Q: What does DFT (r2SCAN) give for tetragonal niobium trialuminide (NbAl$_{3}$) [I4/mmm] (D022 structure, shear on the (010) plane in the [100] direction, remaining stresses relaxed to zero)?
A: The strain normal to the plane (at 21% shear strain) is 5.4 %, the strain normal to the plane (at 24.5% shear strain) is 7.3 %, the strain normal to the plane (at 26.3% shear strain) is 8.6 %, the strain normal to the plane (at 28% shear strain) is 9.7 %, the strain normal to the plane (at 29.8% shear strain) is 11.2 % and the strain normal to the plane (at 31.5% shear strain) is 12.7 %.

Q: What does hybrid DFT (HSE06) give for La on Zr's site next to Sc on Hf's site in HfZrO4 [Pc] (polar orthorhombic phase, Hf and Zr in alternate (001) planes, charge -1, spin 1/2, about C1 symmetry) (remark: this charge is never the stable one)?
A: The net spin on all the Hf atoms is 0.01 electrons, the net spin on all the La atoms is 0.03 electrons, the net spin on all the O atoms is 0.99 electrons, the net spin on all the Sc atoms is -0.01 electrons and the net spin on all the Zr atoms is -0.02 electrons.

Q: What does HSE06//r2SCAN+rVV10 give for the reaction HCl(g) → HCl(surface, split or whole) on rutile-type GeO$_{2}$(110) slab with 2.8 HCl per nm² adsorbed on its originally bare surface (periodic surface cell, 1.07 nm² in area) (remark: not checked against measurements; sensitive to the slab's thickness)?
A: The mean reaction energy (from zero up to this coverage) is -1.46 eV and the mean reaction energy (from 1.9 per nm² up to this coverage) is -1.36 eV.

Task: estimate the ωB97M-V/SMD//B3LYP-D4 with no outer waters result for aqueous [Rh(NH3)3(H2O)3]³⁺ (octahedral, singlet).
Answer: Wiberg bond order from Rh to ammonia 0.52, lowest Wiberg bond order from Rh to water 0.27 and highest Wiberg bond order from Rh to water 0.28

Task: estimate the hybrid DFT (HSE06) result for Os on Hf's site in monoclinic HfO2 [P21/c] (charge +1, spin 3/2, about C1 symmetry, nucleus: O with 3 Hf at 2.06 to 2.13 Å, 2.77 Å from the atom with the most spin).
Answer: principal ¹⁷O hyperfine value (smallest in size) -2.39 MHz, principal ¹⁷O hyperfine value (middle in size) -2.42 MHz, principal ¹⁷O hyperfine value (largest in size) -8.32 MHz and core-polarization part of the isotropic ¹⁷O hyperfine coupling 1.29 MHz

Q: What does PBEsol on HSE06 geometries give for F$_{\mathrm{i}}$-Al$_{\mathrm{Zr}}$ in m-zirconia (charge -1, spin 1/2, about C1 symmetry, nucleus: Zr with 7 O at 2.09 to 2.29 Å and 1 F at 2.15 Å, 2.21 Å from the atom with the most spin) (remark: this charge is never the stable one; the isotropic part lacks core polarization)?
A: The axial ⁹¹Zr hyperfine coupling b (A∥ = a + 2b) is 0.57 MHz.

Task: estimate the r2SCAN+rVV10 result for a surface O atom (bonded to H and 2 Al, and to Al of the adsorbate; donating 2 H bonds to O; 0.2 Å above the adsorbate-free surface's top heavy atom) beside intact adsorbed Al(iBu)3 on hydroxylated α-Al2O3(0001), with 15.3 bridging OH per nm² (coverage 0.73 per nm²).
Answer: bond length O-H 0.99 Å, shortest bond length O-Al 1.90 Å, longest bond length O-Al 2.21 Å, bond length O-Al (to the adsorbate) 1.95 Å and shortest hydrogen-bond length from H to its acceptor (donated to O) 2.05 Å

Q: What does hybrid DFT (HSE06) give for interstitial oxygen near the interface between amorphous Al$_{2}$O$_{3}$ and the underlying amorphous InGa$_{3}$Zn$_{2}$O$_{8}$ (4.4 Å into amorphous InGa$_{3}$Zn$_{2}$O$_{8}$ from interface 1, bonded to 1 In + 2 O at charge +2 and to 1 Ga + 1 In + 1 Zn at charge -2) (remark: one site in one model; shallow levels aren't counted; the defect moves or rebonds away from this site; its depth differs with its charge)?
A: The stable charge with the Fermi level at the VBM of amorphous InGa3Zn2O8 is 2 e and the stable charge with the Fermi level at the CBM of amorphous InGa3Zn2O8 is -2 e.

Task: estimate the r2SCAN ΔSCF result for a Ga atom (neighbours O at 1.83, 1.84 and 1.85 Å; H at 1.68 Å; nearest metal In at 2.89 Å; 1.68 Å from the defect) at an O vacancy holding two H (charge +2; as one H on metal and a hydroxyl; the missing O was bonded to 2 In and 1 Ga; nearest metals Ga at 1.8 Å, In at 2.0 Å, In at 2.3 Å, In at 3.2 Å and In at 3.5 Å) in a-InGaZnO (In:Ga:Zn = 10:1:1) (remark: not checked against measurements; a learned potential made the glass; without the cell's charged background, about 0.2 eV higher per unit of positive charge).
Answer: core-level Ga 2p binding-energy shift (relative to its element's mean in the defect-free film) 0.52 eV

Q: What does HSE06 on r2SCAN geometries give for an O atom (bonded to 4 Zn; 3.15 Å from the defect) at interstitial H (charge +1; as a hydroxyl; nearest metals Zn at 2.6 Å, Zn at 2.6 Å, Zn at 2.7 Å, Zn at 3.1 Å and Ga at 3.4 Å) in amorphous gallium zinc oxide with an atomic Ga:Zn ratio of 1:5 (remark: such values missed their lab check; a learned potential made the glass; includes a lasting rearrangement of the glass; the sign means little, as η is near 1)?
A: The quadrupole coupling C_Q of ¹⁷O is -1.85 MHz.

Q: What does RPBE give for bulk diffusion of O in Ir (remark: the same calculation in r2SCAN missed its lab check)?
A: The activation energy including any defect formation is 2.63 eV.

Q: What does DFT (r2SCAN) give for interstitial O near the interface of amorphous Al2O3 on bixbyite In2O3(001) (2.7 Å into the amorphous Al2O3 from interface 2, bonded to 1 Al + 1 In + 1 O at charge +2, bonded to 3 Al at charge -2, Fermi level at the VBM of bixbyite In2O3, against O2 molecules) (remark: one site in one model; not checked against measurements)?
A: The formation energy (charge 0) is 0.76 eV.

Task: estimate the r2SCAN+rVV10 result for GaN(10-10), with one OH on each top Ga and one H on each top N, after replacing 6.1 OH per nm² by Cl (0.99 nm² cell).
Answer: highest occupied level of the slab's upper half (relative to vacuum) -7.07 eV and lowest unoccupied level of the slab's upper half (relative to vacuum) -4.81 eV

Q: What does ωB97M-V/SMD//B3LYP-D4 with 12 explicit outer waters give for the aqueous equilibrium [Fe(C5H7O2)(H2O)4]⁺ ⇌ [Fe(C5H7O2)(OH)(H2O)3] + H⁺ (ligand, in any protonation state: acetylacetonate) (remark: this method missed its lab check; the method's mean absolute error on like measurements is 1.6 log units)?
A: The pKa at 25 °C is 9.3 and the standard Gibbs energy of reaction at 25 °C is 53.3 kJ/mol.

Task: estimate the DFT (r2SCAN) result for a (211) slab of cubic titanium carbide (TiC) [Fm$\bar{3}$m] (1×1 surface cell, 15.9 Å slab, relaxed, cut dividing one layer's atoms between the C-terminated and the Ti-terminated face, C-terminated face, C 0.44 Å below the outermost atom) (remark: may depend on the slab's thickness; r2SCAN probably overstates the clean faces' magnetism; the clean faces are a reconstruction, which may need heat to form).
Answer: outward displacement from the bulk site 0.12 Å, lateral displacement from the bulk site 0.30 Å, Bader charge -0.70 e, shortest C-C distance 1.286 Å and atomic magnetic moment 0.00 μB

Task: estimate the ωB97M-V/SMD//B3LYP-D4 with 12 explicit outer waters result for the reaction of [Au(C$_{3}$H$_{4}$N$_{2}$)(H$_{2}$O)]⁺ with C$_{3}$H$_{4}$N$_{2}$ in water to give [Au(C$_{3}$H$_{4}$N$_{2}$)$_{2}$]⁺ and H$_{2}$O (ligand, in any protonation state: pyrazole) (remark: this method missed its lab check; the method's mean absolute error on like measurements is 2.5 log units).
Answer: log10 of the binding constant at 25 °C 8.7 and standard Gibbs energy of reaction at 25 °C -49.7 kJ/mol